[r²SCAN] Sr2Eu(AsO4)2 (R-3m): magnetization = 0.45 T, spin polarisation P(E_F) = 85 %
[r²SCAN] Ba12Sr3Ca (P4/mmm): magnetization = 0.009 T, spin polarisation P(E_F) = 25 %
[r²SCAN] Hf2FeCo (Fm-3m): magnetization = 0.22 T, spin polarisation P(E_F) = 49 %
[r²SCAN] FeRh4CuAl2 (P4/mmm): magnetization = 0.54 T, spin polarisation P(E_F) = -15 %
[r²SCAN] Ba2CuAlF9 (P21): magnetization = 0.064 T
[r²SCAN+rVV10] Li2SrNpBr8 (P-1): magnetization = 0.092 T
[r²SCAN+rVV10] Na3NpPu2Se6 (C2/m): magnetization = 0.51 T
[r²SCAN+rVV10] K2PuTiTe4 (P2/m): magnetization = 0.26 T
[r²SCAN] Sc5Sb3 (P63/mcm): magnetization = 0.084 T, spin polarisation P(E_F) = 1 %
[r²SCAN+rVV10] MnAuInTe3 (Cmcm): magnetization = 0.29 T, spin polarisation P(E_F) = 35 %
[r²SCAN+rVV10] Rb9O2 (P21/m): magnetization = 0.006 T, spin polarisation P(E_F) = 9 %
[r²SCAN+rVV10] Na3AmBr6 (R3): magnetization = 0.23 T